DFT results

With Eliashberg theory (on r2SCAN's linear response, with PBEsol's spin-orbit correction), we obtain for WSi (P213) (spin-orbit: if heavy) a ξ_clean (r²SCAN, incl. spin-orbit coupling correction, if any) of 26 nm, a relative spread of the superconducting gap over the Fermi surface (r2SCAN, with any SOC correction) of 15 % and a λ⟨ω²⟩ (r2SCAN, with any SOC correction) of 351 meV². Calculations on Nb5Sn (Cmmm) with Eliashberg theory (on r2SCAN's linear response, with PBEsol's spin-orbit correction) yield a ξ_clean (r²SCAN, incl. spin-orbit coupling correction, if any) of 61 nm, a λ⟨ω²⟩ (r2SCAN, with any SOC correction) of 229 meV² and an ω_log (r2SCAN, with any SOC correction) of 15.5 meV. Calculations on Sr2Pd3Sb4 (I4/mmm) with Eliashberg theory (on r2SCAN's linear response, with PBEsol's spin-orbit correction) yield a ξ_clean (r²SCAN, incl. spin-orbit coupling correction, if any) of 402 nm, a λ⟨ω²⟩ (r2SCAN, with any SOC correction) of 61 meV² and an ω_log (r2SCAN, with any SOC correction) of 6.4 meV.